Computed values

r2SCAN-L predicts that GaMn3Se8V (R3m) (remark: doubtful) has a DOS near EF (about ±0.4 eV) of 0.354 states/eV per atom, a DOS spin polarization near EF of 24.40 % and a maximum spin magnetic moment on a single atom of 2.806 Bohr magnetons.
r²SCAN gives Ga2La3RuZn3 (P-62m) a calculated energy gap of 0.0 eV.
PET-OMat-S (machine-learned potential) gives CoIn3Ni2 (P-3m1) (remark: without LO-TO splitting) an ω_max(Γ) of 180 cm-1.
GGA-PBEsol gives chalcopyrite MgSb2Sn an electron effective mass m* of 0.04 m_0.
GGA-PBEsol predicts that SSe5Sn6 (P-62m) has an E_form of -0.4 eV atom⁻¹.
GGA-PBEsol gives BrCl2Li2Rb (Immm) (under uniaxial strain of +1.6% in the [010] direction, other dimensions fixed) an electron effective mass m* of 0.39 m_0.
r²SCAN gives HfNaNbO6Sr (F-43m) a mean atomic volume of 13 Å^3/atom.
HSE predicts that CaSb2RuO6 (R3) (-3% uniaxial strain along [0001]) (remark: doubtful) has a calculated energy gap of 1.6 eV.
PET-OMat-S (machine-learned potential) predicts that Co3AgCu3 (Imm2) has a min. optical phonon freq. at Γ (imag. as negative) of 69.33 cm-1.
HSE06+D3 gives ClIZr (P-1) a calculated energy gap of 1.0 eV.
MACE-MPA-0 (machine-learned potential) predicts that N2OScTa (P4mm) (under 10 GPa pressure) has an elastic stiffness constant C44 of 8.14 GPa and a ν (Hill average) of 0.356.
PET-MAD-S 1.6 (machine-learned potential) gives Sr2Zn4GeSi3 (P-4m2) (remark: without LO-TO splitting) an ω_max(Γ) of 341 cm-1.